First-principles data

r2SCAN run on Ga3N2P (I-4m2) finished: calculated widest gap near the Fermi level = 0.215 eV, calculated gap between filled and empty levels = 0.215 eV
r2SCAN run on AgGa2S3I (Cm), P substituting for S (next to 2 Ag and 2 Ga), 1 in 15 finished: calculated gap between filled and empty levels = 0.443 eV
MS-PBEl run on HfNb2C3 (P-3m1), (10-10) face, 11.0 Å film finished: work function = 4.02 eV
r2SCAN+SOC run on Sr3BiS4 (I4/mmm), (100) face, 12.0 Å film (remark: doubtful: it includes the strain energy of another functional's geometry) finished: surface energy = 0.39 J/m2
HSE06 run on Co8Al (I4/mmm), (001) face, 3.5 Å film (remark: doubtful: the cells may be in different spin or electronic states, so their differences needn't come from the stated change) finished: work function = 4.21 eV
r2SCAN+D3(BJ) run on SnPtS3Se (Cm), isolated sheet, 3 layers finished: cleavage energy = 0.37 J/m2
MACE-MPA-0 (machine-learned potential) run on Sr2Zn2GeSn (P-6m2) finished: formation energy = -0.51 eV/atom
r2SCAN run on Zr6BI12 (R-3), neutral vacancy on the zirconium sublattice (VZr), 38-atom cell, from the pure elements finished: formation energy = 2.91 eV
HSE06 run on PdNiIn2Bi (P3m1), (11-20) face, 6.7 Å film (remark: doubtful: it includes the strain energy of another functional's geometry) finished: surface energy = 0.68 J/m2
HISS run on trigonal Na3InCl6 (P-31c), Br substituting for Cl, 1 in 24 finished: calculated widest gap near the Fermi level = 5.726 eV, calculated gap between filled and empty levels = 5.726 eV
PET-OMat-S+D3(BJ) (machine-learned potential) run on ScSbSe2Te (Cm) (remark: without LO-TO splitting) finished: highest zone-center phonon = 253 cm-1
HSE06 run on Cs4LiNi5S8 (Cm), far pair (remark: doubtful: the moment doesn't fit the electron count, so bands are partly filled on this k-mesh) finished: calculated widest gap near the Fermi level = 1.434 eV, calculated gap between filled and empty levels = 0.000 eV, net spin moment of the cell = 1.5 μB, largest spin moment on one atom = 0.286 μB
r2SCAN run on V2Co2PtNi3 (I4mm) finished: volume = 11.8 Å³/atom
HSE06 run on BeIn2GeN4 (I-42m) finished: volume = 12.1 Å³/atom
HSE06 run on MgCdZn4S6 (R3m), Al substituting for Cd, 1 in 4 finished: calculated widest gap near the Fermi level = 2.963 eV, calculated gap between filled and empty levels = 0.000 eV
WC run on CsK4H5 (C2/m), (100) face, 11.7 Å film (remark: doubtful: it includes the strain energy of another functional's geometry) finished: surface energy = 0.31 J/m2